Simulation summary

clean Cu(100) surface, O atom (bonded to Mo, and to Cu of the surface) of intact adsorbed MoO2Cl2, adsorbed at a surface density of 0.99 × 10¹⁴ per cm² by r2SCAN ΔSCF on r2SCAN+rVV10 geometries (remark: not checked against measurements; at best metastable, as a reacted form is lower) -> core-level O 1s binding-energy shift (relative to O bonded to Mo in gaseous MoO2Cl2, after adding the adsorbate-free surface's work function) -3.44 eV, initial-state part of the O 1s shift (relative to O bonded to Mo in gaseous MoO2Cl2, after adding the adsorbate-free surface's work function) -0.34 eV, final-state (screening) part of the O 1s shift (relative to O bonded to Mo in gaseous MoO2Cl2, after adding the adsorbate-free surface's work function) -3.10 eV